DFT results

| Formula | Space group | Case | Functional | Remark | Result |
|---|---|---|---|---|---|
| CsNbB2O6 | Pmn21 | B vacancy | HSE06 | - | (3+/+) charge transition level above the VBM 1.11 eV; (3+/+) charge transition level below the CBM 3.71 eV; (+/-) charge transition level above the VBM 2.14 eV; (+/-) charge transition level below the CBM 2.68 eV; (-/3-) charge transition level above the VBM 3.35 eV; (-/3-) charge transition level below the CBM 1.47 eV |
| tetragonal germanium dioxide | - | Ge_i center | HSE06 | further charges may be stable | (4+/2+) charge transition level above the VBM 2.44 eV; (4+/2+) charge transition level below the CBM 1.29 eV; (2+/+) charge transition level above the VBM 3.65 eV; (2+/+) charge transition level below the CBM 0.09 eV; (+/0) charge transition level above the VBM 3.71 eV; (+/0) charge transition level below the CBM 0.02 eV |
| monoclinic HfO2 | P21/c | Y on Hf's site next to interstitial F | r2SCAN | the host may rearrange around Y_Hf–F_i(-1); Y_Hf–F_i can rearrange into a lower defect | (-/2-) charge transition level above the VBM 0.93 eV |
| ordered Mg0.75Hg0.25Se | P-43m | v_Mg center | r2SCAN+rVV10 with HSE06 band edges | - | (3+/2+) charge transition level above the VBM 0.17 eV; (3+/2+) charge transition level below the CBM 2.16 eV; (2+/0) charge transition level above the VBM 0.62 eV; (2+/0) charge transition level below the CBM 1.71 eV; (-/2-) charge transition level above the VBM 1.49 eV; (-/2-) charge transition level below the CBM 0.84 eV |
| yttrium molybdate (Y2Mo3O12) | P-421m | N_O center, crystallographic site 4e, x/a = 0.37, y/b = 0.87, z/c = 0.69 | HSE06 | - | (+/0) charge transition level above the VBM 0.87 eV; (+/0) charge transition level below the CBM 4.16 eV; (0/-) charge transition level above the VBM 2.36 eV; (0/-) charge transition level below the CBM 2.67 eV |
| Ag3AuSe2 | I4132 | F_Se center | HSE06 | - | (+/0) charge transition level above the VBM 0.89 eV; (+/0) charge transition level below the CBM 0.00 eV |
| BiMgSbSr2 | Cmc21 | Li_Sr center, Wyckoff position 4a (0, 0.03, 0) | r2SCAN+rVV10 with HSE06 band edges | - | (0/-) charge transition level above the VBM 0.03 eV; (0/-) charge transition level below the CBM 1.15 eV |
| MgO5Sn2 | Cmcm | Li_Mg center | HSE06 | further charges may be stable | (+/-) charge transition level above the VBM 1.39 eV; (+/-) charge transition level below the CBM 2.22 eV |
| monoclinic zirconia | P21/c | Si_Zr-Ti_Zr pair | PBE0 | the host may rearrange around Si_Zr–Ti_Zr(+2); the host may rearrange around Si_Zr–Ti_Zr(+3) | (3+/2+) charge transition level above the VBM 0.69 eV |
| OsSbSe | P21/c | F_Se center | r2SCAN with HSE06 band edges | - | (+/0) charge transition level above the VBM 0.83 eV; (+/0) charge transition level below the CBM 0.96 eV; (0/-) charge transition level above the VBM 0.89 eV; (0/-) charge transition level below the CBM 0.90 eV |
| boron nitride (BN) | F-43m | Si_N center | HSE06 | - | (0/-) charge transition level above the VBM 2.83 eV; (0/-) charge transition level below the CBM 2.97 eV |
| hafnium molybdate (HfMo2O8) | P-31c | Mo_i center | r2SCAN+rVV10 with HSE06 band edges | - | (3+/2+) charge transition level above the VBM 3.76 eV; (3+/2+) charge transition level below the CBM 0.90 eV |
| delafossite CuO2Rh | - | v_O center | HSE06 | - | (0/-) charge transition level above the VBM 1.87 eV; (0/-) charge transition level below the CBM 0.38 eV |
| Ag2S4SiSr | I222 | F_S center | HSE06 | - | (+/-) charge transition level above the VBM 1.19 eV; (+/-) charge transition level below the CBM 0.51 eV |
| ZnSb2O6 | P42/mnm | interstitial O | HSE06 | - | (2+/0) charge transition level above the VBM 0.58 eV; (2+/0) charge transition level below the CBM 2.19 eV |
| ordered Hf0.5Zr0.5O2 | Pc | Al_Zr-H_i pair, ordered alloy | PBE0 | - | (+/0) charge transition level above the VBM 0.87 eV; (0/2-) charge transition level above the VBM 4.81 eV |
| ternary skutterudite Ge3Rh2Se3 | R-3 | N_Se center, crystallographic site 18f, atomic coordinates (0.05, 0.6, 0.6) | r2SCAN with HSE06 band edges | - | (0/-) charge transition level above the VBM 0.01 eV; (0/-) charge transition level below the CBM 0.96 eV |
| F2O3WZn | Cmcm | O_F center | HSE06 | - | (+/0) charge transition level above the VBM 0.51 eV; (+/0) charge transition level below the CBM 4.53 eV; (0/-) charge transition level above the VBM 1.92 eV; (0/-) charge transition level below the CBM 3.12 eV |
| InSe3 | P1 | Sb_Se center, Wyckoff position 1a (0.98, 0.73, 0.35) | DD-RSH-CAM | - | (+/-) charge transition level above the VBM 0.76 eV; (+/-) charge transition level below the CBM 0.83 eV |
| AsCd2Cl2 | P21/c | v_Cl center, crystallographic site 4e, x/a = 0.42, y/b = 0.2, z/c = 0.92 | DD-RSH-CAM | - | (+/-) charge transition level above the VBM 1.49 eV; (+/-) charge transition level below the CBM 0.94 eV |
| alpha-alumina | - | Ge_Al-Ti_Al pair | r2SCAN | - | (2+/+) charge transition level above the VBM 3.15 eV; (+/-) charge transition level above the VBM 4.73 eV; (-/2-) charge transition level above the VBM 5.98 eV |
| Y2WO6 | P212121 | Zr on Y's site, site 4a at 0.02 0.1 0.47 | HSE06 | further charges may be stable | (+/0) charge transition level above the VBM 4.07 eV; (+/0) charge transition level below the CBM 0.92 eV |
| CaO2 | C2/c | interstitial H | r2SCAN with HSE06 band edges | further charges may be stable | (0/-) charge transition level above the VBM 1.59 eV; (0/-) charge transition level below the CBM 3.58 eV |
| silver ditungstate (Ag2W2O7) | P-1 | S_O center, Wyckoff position 2i (0.17, 0.51, 0.7) | HSE06 | further charges may be stable | (2+/0) charge transition level above the VBM 0.48 eV; (2+/0) charge transition level below the CBM 2.38 eV |